Calculated properties

CaTlO<sub>6</sub>I (P312) by hybrid DFT (HSE06) => theoretical band gap E<sub>g</sub> 3.23 eV
Ta<sub>2</sub>NbW<sub>3</sub>C<sub>4</sub> (Pm) by mBEEF => theoretical band gap E<sub>g</sub> 0.00 eV